Computed values

Task: estimate the r2SCAN result for Ni3RhCu (P2_1/m).
Answer: distance between the nearest nickel and copper atoms 2.46 Å, Ni–Ni nearest-neighbor distance 2.46 Å and distance between the nearest nickel and rhodium atoms 2.51 Å

Q: What does r2SCAN+rVV10 shifted to the HSE06 gap give for Ca5Al2Sb6 (Pbam)?
A: The RI (long-wavelength limit) is 3.41, the ε_inf is 11.6, the refractive index at 589 nm is 3.96, the long-wavelength Δn is 0.369, the birefringence value (Δn) at λ = 589 nm is 0.050 and the photon energy hν at the 1 per micron onset of direct absorption is 1.07 eV.

Task: estimate the r2SCAN+rVV10 result for Cs6AlAs3 (P2_1/m).
Answer: valence-band separation Ev1 − Ev2 0.01 eV

Q: What does r2SCAN+U give for Co2F5 (Cc)?
A: The mean atoms-in-molecules (AIM) basin volume for Co is 8.5 Å^3 and the mean atoms-in-molecules (AIM) basin volume for F is 12.9 Å^3.

Task: estimate the r2SCAN result for Na2Cu2Zr3S8 (C2/m).
Answer: average Bader charge of Na 0.89 e, average Bader charge of Cu 0.41 e, average Bader charge of Zr 2.17 e and average Bader charge of S -1.14 e

Q: What does r2SCAN give for BaSrAg (C2/m)?
A: The average Bader charge of Ba is 0.79 e, the average Bader charge of Sr is 0.82 e and the average Bader charge of Ag is -1.61 e.

Q: What does r2SCAN+rVV10 give for TlNpBr6 (R-3)?
A: The conduction-band effective mass parallel to the ab plane is 2.5 m_0 and the electron effective mass along c is 2.7 m_0.

Q: What does r2SCAN give for Y3WB7 (Cmcm)?
A: The average interband ε₂ between 800 and 2500 nm is 24.

Q: What does r2SCAN + spin-orbit coupling give for CsAg2Br3 (Cmcm)?
A: The spin splitting of the valence band is 0.00 meV, the VB spin-splitting coefficient α is 0.00 eV Å, the conduction band spin-splitting energy is 0.00 meV and the conduction band spin splitting parameter αc is 0.00 eV Å.

Q: What does r2SCAN give for TbFe2Al10 (Cmcm)?
A: The mean atomic volume is 15 A^3/atom.

Q: What does r2SCAN+rVV10 give for NiCoTe2 (Ibam)?
A: The Fermi-level DOS projected onto Ni 3d orbitals (per eV per Ni atom) is 0.52, the Fermi-level DOS projected onto Co 3d orbitals (per eV per Co atom) is 0.76, the Fermi-level DOS projected onto Te 5s orbitals (per eV per Te atom) is 0.012 and the Fermi-level DOS projected onto Te 5p orbitals (per eV per Te atom) is 0.37.

Q: What does HSE06 give for TiVO4 (Cmmm)?
A: The largest absolute integrated magnetization in any V atomic sphere is 0.82 μB.

Task: estimate the HSE06 result for KBaScCl6 (P-31c).
Answer: computed direct band gap 5.63 eV and computed fundamental gap including spin–orbit effects 5.60 eV

Q: What does r2SCAN+rVV10 shifted to the HSE06 gap give for K8Br5Cl3 (R-3m)?
A: The photon energy hν at the 1 per micron onset of direct absorption is 5.85 eV, the computed optical absorption onset relative to Eg is 0.03 eV, the photon energy hν at the 10 per micron onset of direct absorption is 6.72 eV, the coefficient of direct absorption for 589 nm light is 0.00 per μm and the ideal solar cell efficiency for a 0.5 μm thick absorber with direct absorption only is 0.0 %.

Q: What does r2SCAN give for Ca2Ni5Si4 (Fmmm)?
A: The Fermi-level DOS projected onto Ca 3d orbitals (per eV per Ca atom) is 0.42, the Fermi-level DOS projected onto Ni 3d orbitals (per eV per Ni atom) is 0.64 and the Fermi-level DOS projected onto Si 3p orbitals (per eV per Si atom) is 0.47.

Q: What does r2SCAN give for PbTi(BO3)2 (R-3)?
A: The electron DOS effective mass is 5.7 m_0, the effective conduction band density of states (300 K) is 3.4e+20 per cm³, the energy separation to the next conduction band is 0.06 eV, the hole effective mass mh* is 2.7 m_0, the valence-band density-of-states effective mass is 7.3 m_0 and the effective DOS Nv (T = 300 K) is 4.9e+20 per cm³.

Q: What does r2SCAN give for TiRh5In4 (P4/mmm)?
A: The distance between the nearest titanium and rhodium atoms is 2.64 Å and the distance between the nearest rhodium and indium atoms is 2.77 Å.

Task: estimate the r2SCAN result for MoFeP2 (P63/mmc) (remark: metallic, and in good metals electrons carry most of the heat).
Answer: B/G 1.43, longitudinal sound velocity 7.42 km s⁻¹, transverse speed of sound 4.47 km s⁻¹, vm 4.94 km s⁻¹, Debye temperature TD 619 K and κL,min 1.6 W/(m·K)

Task: estimate the r2SCAN result for SrSnIrO6 (P-31c).
Answer: splitting between the top valence band and the next same-spin band 0.00 eV

Q: What does r2SCAN give for NiZn2 (Pnma)?
A: The mean atomic volume is 12 A^3/atom.

Task: estimate the r2SCAN result for TaW2Mo3 (P4/mmm).
Answer: DOS at EF with SOC 0.43 per eV per atom

Q: What does r2SCAN+rVV10 give for Ba2ScInTe5 (Cmc21)?
A: The bulk modulus B is 34 GPa.

Q: What does r2SCAN give for MgZr3Ti (C2/m)?
A: The elastic constant C46 is -2.7 GPa.

Q: What does r2SCAN give for CsNaAu (I4/mmm)?
A: The average Bader charge of Cs is 0.63 e, the average Bader charge of Na is 0.70 e and the average Bader charge of Au is -1.34 e.